According to r²SCAN, an O atom (bonded to 3 In and 1 Ga; 2.78 Å from the defect) at interstitial H (charge -1; as a hydroxyl; nearest metals Ga at 2.4 Å, In at 2.5 Å, In at 2.7 Å, In at 2.7 Å and In at 2.8 Å) in amorphous oxide of In and Ga in the atomic ratio 2:1 (remark: not checked against measurements; a learned potential made the glass; metals trap two of the electrons, and in HSE06 such forms are almost never as stable as charge +1; without the cell's charged background, about 0.2 eV higher per unit of positive charge; with the core hole its sign may differ) has an initial-state O 1s binding-energy shift (relative to its element's mean in the defect-free film) of 0.05 eV and an initial-state O 1s binding-energy shift (relative to the same atom without the defect) of 0.11 eV.

According to r²SCAN, an O atom (bonded to 3 Ga; 3.88 Å from the defect) at an O vacancy holding two H (charge +2; as one H on metal and a hydroxyl; the missing O was bonded to 3 Ga; nearest metals Ga at 1.7 Å, Ga at 2.1 Å, Ga at 2.9 Å, Ga at 3.3 Å and Ga at 3.4 Å) in amorphous form of Ga2O3 (remark: not checked against measurements; a learned potential made the glass; without the cell's charged background, about 0.2 eV higher per unit of positive charge; with the core hole its sign may differ) has an initial-state O 1s binding-energy shift (relative to its element's mean in the defect-free film) of 0.20 eV and an initial-state O 1s binding-energy shift (relative to the same atom without the defect) of 0.35 eV.

At the r²SCAN level, an O atom (bonded to 2 Ga and 2 Zn; 3.17 Å from the defect) at an O vacancy holding one H (charge +1; as H on metal; the missing O was bonded to 2 Ga and 1 Zn; nearest metals Ga at 1.8 Å, Ga at 1.8 Å, Zn at 2.6 Å, Zn at 3.2 Å and Ga at 3.4 Å) in amorphous In-Ga-Zn-O (In:Ga:Zn = 1:3:6) (remark: not checked against measurements; a learned potential made the glass; without the cell's charged background, about 0.2 eV higher per unit of positive charge; with the core hole its sign may differ) shows an initial-state O 1s binding-energy shift (relative to its element's mean in the defect-free film) of 1.44 eV and an initial-state O 1s binding-energy shift (relative to the same atom without the defect) of 0.29 eV.

At the r²SCAN level, an O atom (bonded to 3 Ga; 3.95 Å from the defect) at an O vacancy (charge +2; the missing O was bonded to 2 In and 2 Ga; nearest metals Ga at 2.0 Å, Ga at 2.1 Å, In at 2.4 Å, In at 2.5 Å and Ga at 3.2 Å) in amorphous oxide of In and Ga in the atomic ratio 1:1 (remark: not checked against measurements; a learned potential made the glass; without the cell's charged background, about 0.2 eV higher per unit of positive charge; with the core hole its sign may differ) shows an initial-state O 1s binding-energy shift (relative to its element's mean in the defect-free film) of 0.42 eV and an initial-state O 1s binding-energy shift (relative to the same atom without the defect) of 0.31 eV.

According to r²SCAN, an O atom (bonded to 1 Ga and 3 Zn; 3.95 Å from the defect) at an O vacancy holding one H (charge +1; as H on metal; the missing O was bonded to 2 Ga and 1 Zn; nearest metals Ga at 1.8 Å, Zn at 2.0 Å, Ga at 2.8 Å, Zn at 3.3 Å and Ga at 3.5 Å) in amorphous In-Ga-Zn-O (In:Ga:Zn = 1:3:2) (remark: not checked against measurements; a learned potential made the glass; includes a lasting rearrangement of the glass; without the cell's charged background, about 0.2 eV higher per unit of positive charge; with the core hole its sign may differ) has an initial-state O 1s binding-energy shift (relative to its element's mean in the defect-free film) of 0.28 eV and an initial-state O 1s binding-energy shift (relative to the same atom without the defect) of -0.02 eV.

At the r²SCAN level, an O atom (bonded to 1 In and 2 Ga; 2.72 Å from the defect) at an O vacancy holding two H (charge 0; as two H on metals; the missing O was bonded to 2 In and 2 Ga; nearest metals Ga at 2.2 Å, In at 2.3 Å, In at 2.4 Å, Ga at 2.5 Å and In at 3.4 Å) in amorphous In-Ga-Zn oxide (In:Ga:Zn = 2:3:1) (remark: not checked against measurements; a learned potential made the glass; with the core hole its sign may differ) shows an initial-state O 1s binding-energy shift (relative to its element's mean in the defect-free film) of 0.01 eV and an initial-state O 1s binding-energy shift (relative to the same atom without the defect) of 0.11 eV.

According to r²SCAN, an O atom (bonded to 1 Ga and 3 Zn; 2.76 Å from the defect) at an O vacancy with one H 3.9 Å away (charge -1; as H on metal; the missing O was bonded to 1 Ga and 3 Zn; the metals nearest to the vacant site are Zn at 1.5 Å, Zn at 1.6 Å, Zn at 1.8 Å, Zn at 2.0 Å and Zn at 3.3 Å) in amorphous Ga-Zn oxide (Ga:Zn = 1:2) (remark: not checked against measurements; a learned potential made the glass; metals trap two of the electrons, and in HSE06 such forms are almost never as stable as charge +1; without the cell's charged background, about 0.2 eV higher per unit of positive charge; with the core hole its sign may differ) has an initial-state O 1s binding-energy shift (relative to its element's mean in the defect-free film) of 0.52 eV and an initial-state O 1s binding-energy shift (relative to the same atom without the defect) of 0.34 eV.

At the r²SCAN level, an O atom (bonded to 2 Ga and 1 Zn; 3.61 Å from the defect) at interstitial H (charge -1; as a hydroxyl; nearest metals Ga at 2.4 Å, Zn at 2.5 Å, Zn at 2.5 Å, Ga at 2.8 Å and Ga at 3.0 Å) in amorphous oxide of Ga and Zn in the atomic ratio 1:1 (remark: not checked against measurements; a learned potential made the glass; metals trap two of the electrons; without the cell's charged background, about 0.2 eV higher per unit of positive charge; with the core hole its sign may differ) shows an initial-state O 1s binding-energy shift (relative to its element's mean in the defect-free film) of -0.20 eV and an initial-state O 1s binding-energy shift (relative to the same atom without the defect) of -0.05 eV.

According to r²SCAN, an O atom (bonded to 2 In and 2 Zn; 3.42 Å from the defect) at an O vacancy with one H 2.5 Å away (charge -1; as H on metal; the missing O was bonded to 1 In and 3 Zn; the metals nearest to the vacant site are In at 1.6 Å, Zn at 1.8 Å, Zn at 1.8 Å, Zn at 2.1 Å and In at 3.4 Å) in amorphous In-Zn oxide (In:Zn = 1:2) (remark: not checked against measurements; a learned potential made the glass; it may ionize in a larger cell; metals trap two of the electrons, and in HSE06 such forms are almost never as stable as charge +1; without the cell's charged background, about 0.2 eV higher per unit of positive charge; with the core hole its sign may differ) has an initial-state O 1s binding-energy shift (relative to its element's mean in the defect-free film) of -0.06 eV and an initial-state O 1s binding-energy shift (relative to the same atom without the defect) of 0.02 eV.

According to r²SCAN, an O atom (bonded to 2 Ga and 1 Zn; 2.97 Å from the defect) at an O vacancy (charge 0; the missing O was bonded to 3 Ga; nearest metals Ga at 1.6 Å, Ga at 1.7 Å, Ga at 2.3 Å, Ga at 3.2 Å and Ga at 3.3 Å) in amorphous oxide of Ga and Zn in the atomic ratio 5:1 (remark: not checked against measurements; a learned potential made the glass; includes a lasting rearrangement of the glass; with the core hole its sign may differ) has an initial-state O 1s binding-energy shift (relative to its element's mean in the defect-free film) of -0.17 eV and an initial-state O 1s binding-energy shift (relative to the same atom without the defect) of -0.01 eV.

According to r²SCAN, an O atom (bonded to 1 In, 1 Ga and 2 Zn; 2.98 Å from the defect) at an O vacancy with one H 3.6 Å away (charge -1; as H on metal; the missing O was bonded to 3 In; the metals nearest to the vacant site are Ga at 1.7 Å, In at 1.7 Å, In at 2.3 Å, In at 3.1 Å and In at 3.1 Å) in amorphous In-Ga-Zn-O (In:Ga:Zn = 3:1:1) (remark: not checked against measurements; a learned potential made the glass; it may ionize in a larger cell; metals trap two of the electrons, and in HSE06 such forms are almost never as stable as charge +1; without the cell's charged background, about 0.2 eV higher per unit of positive charge; with the core hole its sign may differ) has an initial-state O 1s binding-energy shift (relative to its element's mean in the defect-free film) of 0.26 eV and an initial-state O 1s binding-energy shift (relative to the same atom without the defect) of 0.20 eV.

According to r²SCAN, an O atom (bonded to 1 Ga and 3 Zn; 3.04 Å from the defect) at interstitial H (charge -1; as a hydroxyl; nearest metals Ga at 2.2 Å, Ga at 2.5 Å, Zn at 2.6 Å, Zn at 2.6 Å and Zn at 2.9 Å) in amorphous oxide of Ga and Zn in the atomic ratio 1:5 (remark: not checked against measurements; a learned potential made the glass; it may ionize in a larger cell; metals trap two of the electrons, and in HSE06 such forms are almost never as stable as charge +1; without the cell's charged background, about 0.2 eV higher per unit of positive charge; with the core hole its sign may differ) has an initial-state O 1s binding-energy shift (relative to its element's mean in the defect-free film) of 0.61 eV and an initial-state O 1s binding-energy shift (relative to the same atom without the defect) of -0.03 eV.

At the r²SCAN level, an O atom (bonded to 1 In and 2 Ga; 2.87 Å from the defect) at an O vacancy (charge 0; the missing O was bonded to 3 Ga; nearest metals Ga at 1.5 Å, Ga at 1.5 Å, Ga at 2.4 Å, Ga at 3.0 Å and Ga at 3.0 Å) in amorphous In-Ga oxide (In:Ga = 1:2) (remark: not checked against measurements; a learned potential made the glass; with the core hole its sign may differ) shows an initial-state O 1s binding-energy shift (relative to its element's mean in the defect-free film) of -0.24 eV and an initial-state O 1s binding-energy shift (relative to the same atom without the defect) of -0.07 eV.

According to r²SCAN, an O atom (bonded to 3 In; 2.93 Å from the defect) at an O vacancy (charge 0; the missing O was bonded to 3 In; nearest metals In at 1.6 Å, In at 2.0 Å, In at 2.4 Å, Zn at 3.1 Å and In at 3.5 Å) in amorphous In-Zn oxide (In:Zn = 2:1) (remark: not checked against measurements; a learned potential made the glass; with the core hole its sign may differ) has an initial-state O 1s binding-energy shift (relative to its element's mean in the defect-free film) of 0.32 eV and an initial-state O 1s binding-energy shift (relative to the same atom without the defect) of 0.21 eV.

At the r²SCAN level, an O atom (bonded to 4 Zn; 2.98 Å from the defect) at interstitial H (charge +1; as a hydroxyl; nearest metals Zn at 2.3 Å, Zn at 2.4 Å, Zn at 2.5 Å, Zn at 2.6 Å and Zn at 3.1 Å) in amorphous In-Zn oxide (In:Zn = 1:5) (remark: not checked against measurements; a learned potential made the glass; without the cell's charged background, about 0.2 eV higher per unit of positive charge; with the core hole its sign may differ) shows an initial-state O 1s binding-energy shift (relative to its element's mean in the defect-free film) of 0.10 eV and an initial-state O 1s binding-energy shift (relative to the same atom without the defect) of 0.00 eV.

According to r²SCAN, an O atom (bonded to 2 Ga and 1 Zn; 3.20 Å from the defect) at interstitial H (charge +1; as a hydroxyl; nearest metals Zn at 2.3 Å, Ga at 2.4 Å, Ga at 2.9 Å, Zn at 3.0 Å and Ga at 3.1 Å) in amorphous oxide of Ga and Zn in the atomic ratio 2:1 (remark: not checked against measurements; a learned potential made the glass; includes a lasting rearrangement of the glass; without the cell's charged background, about 0.2 eV higher per unit of positive charge; with the core hole its sign may differ) has an initial-state O 1s binding-energy shift (relative to its element's mean in the defect-free film) of 0.45 eV and an initial-state O 1s binding-energy shift (relative to the same atom without the defect) of -0.04 eV.

According to r²SCAN, an O atom (bonded to 2 In and 1 Zn; 2.68 Å from the defect) at interstitial H (charge -1; as H on metal; nearest metals Zn at 1.7 Å, In at 2.0 Å, Zn at 2.5 Å, Zn at 3.2 Å and In at 3.3 Å) in amorphous oxide of In and Zn in the atomic ratio 5:1 (remark: not checked against measurements; a learned potential made the glass; usually not the lowest form at this charge; without the cell's charged background, about 0.2 eV higher per unit of positive charge; with the core hole its sign may differ) has an initial-state O 1s binding-energy shift (relative to its element's mean in the defect-free film) of -0.57 eV and an initial-state O 1s binding-energy shift (relative to the same atom without the defect) of -0.05 eV.

According to r²SCAN, an O atom (bonded to 2 In and 1 Ga; to 2 In, 1 Ga and 1 Zn without the defect; 2.74 Å from the defect) at an O vacancy holding one H (charge +1; as H on metal; the missing O was bonded to 2 In and 2 Zn; nearest metals Zn at 1.9 Å, In at 2.0 Å, Zn at 2.3 Å, In at 2.4 Å and Ga at 3.4 Å) in a-InGaZnO4 model prepared by cooling at 3 K/ps (remark: not checked against measurements; a learned potential made the glass; without the cell's charged background, about 0.2 eV higher per unit of positive charge; with the core hole its sign may differ) has an initial-state O 1s binding-energy shift (relative to its element's mean in the defect-free film) of 0.43 eV and an initial-state O 1s binding-energy shift (relative to the same atom without the defect) of 0.27 eV.

According to r²SCAN, an O atom (bonded to 4 In; 3.96 Å from the defect) at interstitial H (charge +1; as a hydroxyl; nearest metals Ga at 2.5 Å, In at 2.6 Å, In at 2.9 Å, In at 3.0 Å and In at 3.1 Å) in amorphous In-Ga oxide (In:Ga = 3:1) (remark: not checked against measurements; a learned potential made the glass; without the cell's charged background, about 0.2 eV higher per unit of positive charge; with the core hole its sign may differ) has an initial-state O 1s binding-energy shift (relative to its element's mean in the defect-free film) of -0.03 eV and an initial-state O 1s binding-energy shift (relative to the same atom without the defect) of 0.05 eV.

According to r²SCAN, an O atom (bonded to 2 Ga and 1 Zn; 2.85 Å from the defect) at an O vacancy (charge +2; the missing O was bonded to 2 Ga and 1 Zn; nearest metals Ga at 2.0 Å, Ga at 2.3 Å, Ga at 2.6 Å, Zn at 2.7 Å and In at 3.4 Å) in amorphous In-Ga-Zn oxide (In:Ga:Zn = 1:4:1) (remark: not checked against measurements; a learned potential made the glass; includes a lasting rearrangement of the glass; without the cell's charged background, about 0.2 eV higher per unit of positive charge; with the core hole its sign may differ) has an initial-state O 1s binding-energy shift (relative to its element's mean in the defect-free film) of 0.19 eV and an initial-state O 1s binding-energy shift (relative to the same atom without the defect) of 0.44 eV.

At the r²SCAN level, an O atom (bonded to 2 In and 1 Zn; 3.20 Å from the defect) at an O vacancy with one H 2.0 Å away (charge -1; as H on metal; the missing O was bonded to 3 In; the metals nearest to the vacant site are In at 1.7 Å, In at 1.7 Å, In at 2.2 Å, Ga at 3.6 Å and Ga at 3.6 Å) in amorphous In-Ga-Zn-O (In:Ga:Zn = 3:1:2) (remark: not checked against measurements; a learned potential made the glass; metals trap two of the electrons, and in HSE06 such forms are almost never as stable as charge +1; without the cell's charged background, about 0.2 eV higher per unit of positive charge; with the core hole its sign may differ) shows an initial-state O 1s binding-energy shift (relative to its element's mean in the defect-free film) of -0.34 eV and an initial-state O 1s binding-energy shift (relative to the same atom without the defect) of -0.07 eV.

According to r²SCAN, an O atom (bonded to 1 Ga and 2 Zn; 2.64 Å from the defect) at an O vacancy with one H 4.3 Å away (charge -1; as H on metal; the missing O was bonded to 2 In and 2 Zn; the metals nearest to the vacant site are In at 1.7 Å, Zn at 1.9 Å, Zn at 2.0 Å, Zn at 2.6 Å and Zn at 3.3 Å) in amorphous In-Ga-Zn-O (In:Ga:Zn = 1:1:2) (remark: not checked against measurements; a learned potential made the glass; it may ionize in a larger cell; metals trap two of the electrons, and in HSE06 such forms are almost never as stable as charge +1; includes a lasting rearrangement of the glass; without the cell's charged background, about 0.2 eV higher per unit of positive charge; with the core hole its sign may differ) has an initial-state O 1s binding-energy shift (relative to its element's mean in the defect-free film) of -0.32 eV and an initial-state O 1s binding-energy shift (relative to the same atom without the defect) of -0.29 eV.

At the r²SCAN level, an O atom (bonded to 1 In, 1 Ga and 2 Zn; 3.36 Å from the defect) at an O vacancy (charge +2; the missing O was bonded to 1 In, 2 Ga and 1 Zn; nearest metals In at 2.3 Å, Zn at 2.4 Å, Ga at 2.6 Å, Ga at 2.7 Å and Ga at 3.1 Å) in amorphous In-Ga-Zn oxide (In:Ga:Zn = 3:2:1) (remark: not checked against measurements; a learned potential made the glass; without the cell's charged background, about 0.2 eV higher per unit of positive charge; with the core hole its sign may differ) shows an initial-state O 1s binding-energy shift (relative to its element's mean in the defect-free film) of 0.01 eV and an initial-state O 1s binding-energy shift (relative to the same atom without the defect) of 0.09 eV.

At the r²SCAN level, an O atom (bonded to 2 In and 1 Ga; 3.12 Å from the defect) at an O vacancy holding one H (charge -1; as H on metal; the missing O was bonded to 2 In and 1 Ga; nearest metals Zn at 1.6 Å, Ga at 1.7 Å, In at 2.3 Å, In at 2.5 Å and In at 3.7 Å) in amorphous In-Ga-Zn-O (In:Ga:Zn = 1:2:1) (remark: not checked against measurements; a learned potential made the glass; metals trap two of the electrons, and in HSE06 such forms are almost never as stable as charge +1; without the cell's charged background, about 0.2 eV higher per unit of positive charge; with the core hole its sign may differ) shows an initial-state O 1s binding-energy shift (relative to its element's mean in the defect-free film) of -0.16 eV and an initial-state O 1s binding-energy shift (relative to the same atom without the defect) of 0.03 eV.

At the r²SCAN level, an O atom (neighbours Zn at 1.88 Å (which has 3 O), Zn at 1.95 Å (4 O), Zn at 1.99 Å (4 O), Zn at 2.00 Å (4 O); 3.8 Å from the defect) at an O vacancy with one H 3.4 Å away (charge -1; as H on metal; the missing O was bonded to 3 In and 1 Zn; the metals nearest to the vacant site are In at 1.7 Å, Zn at 2.0 Å, Zn at 2.2 Å, Zn at 2.7 Å and Zn at 3.0 Å) in amorphous oxide of In and Zn in the atomic ratio 1:3 (remark: not checked against measurements; a learned potential made the glass; it may ionize in a larger cell; metals trap two of the electrons, and in HSE06 such forms are almost never as stable as charge +1; without the cell's charged background, about 0.2 eV higher per unit of positive charge; with the core hole its sign may differ) shows an initial-state O 1s binding-energy shift (relative to its element's mean in the defect-free film) of 0.61 eV and an initial-state O 1s binding-energy shift (relative to the same atom without the defect) of 0.43 eV.

At the r²SCAN level, an O atom (bonded to 4 In; 3.04 Å from the defect) at an O vacancy holding one H (charge +1; as H on metal; the missing O was bonded to 4 In; nearest metals In at 2.3 Å, In at 2.4 Å, In at 2.5 Å, In at 2.5 Å and In at 3.0 Å) in amorphous form of In2O3 (remark: not checked against measurements; a learned potential made the glass; without the cell's charged background, about 0.2 eV higher per unit of positive charge; with the core hole its sign may differ) shows an initial-state O 1s binding-energy shift (relative to its element's mean in the defect-free film) of 0.17 eV and an initial-state O 1s binding-energy shift (relative to the same atom without the defect) of 0.04 eV.

According to r²SCAN, an O atom (bonded to 1 In, 1 Ga and 1 Zn; 3.72 Å from the defect) at an O vacancy holding one H (charge -1; as H on metal; the missing O was bonded to 2 In and 1 Ga; nearest metals Ga at 2.0 Å, In at 2.4 Å, In at 2.4 Å, Zn at 3.1 Å and Ga at 3.1 Å) in amorphous In-Ga-Zn oxide (In:Ga:Zn = 2:1:3) (remark: not checked against measurements; a learned potential made the glass; it may ionize in a larger cell; metals trap two of the electrons, and in HSE06 such forms are almost never as stable as charge +1; includes a lasting rearrangement of the glass; without the cell's charged background, about 0.2 eV higher per unit of positive charge; with the core hole its sign may differ) has an initial-state O 1s binding-energy shift (relative to its element's mean in the defect-free film) of -0.19 eV and an initial-state O 1s binding-energy shift (relative to the same atom without the defect) of -0.11 eV.

At the r²SCAN level, an O atom (bonded to 2 In and 1 Ga; 3.04 Å from the defect) at an O vacancy (charge 0; the missing O was bonded to 1 In and 2 Ga; nearest metals Ga at 1.5 Å, In at 1.8 Å, Ga at 2.3 Å, Ga at 3.2 Å and Ga at 3.4 Å) in amorphous oxide of In and Ga in the atomic ratio 1:5 (remark: not checked against measurements; a learned potential made the glass; with the core hole its sign may differ) shows an initial-state O 1s binding-energy shift (relative to its element's mean in the defect-free film) of -0.24 eV and an initial-state O 1s binding-energy shift (relative to the same atom without the defect) of -0.20 eV.

According to r²SCAN, an O atom (bonded to 1 In, 2 Ga and 1 Zn; 3.92 Å from the defect) at interstitial H (charge +1; as a hydroxyl; nearest metals Zn at 2.5 Å, Zn at 2.6 Å, In at 2.8 Å, In at 2.8 Å and In at 3.2 Å) in amorphous In-Ga-Zn-O (In:Ga:Zn = 2:1:2) (remark: not checked against measurements; a learned potential made the glass; includes a lasting rearrangement of the glass; without the cell's charged background, about 0.2 eV higher per unit of positive charge; with the core hole its sign may differ) has an initial-state O 1s binding-energy shift (relative to its element's mean in the defect-free film) of 1.03 eV and an initial-state O 1s binding-energy shift (relative to the same atom without the defect) of -0.12 eV.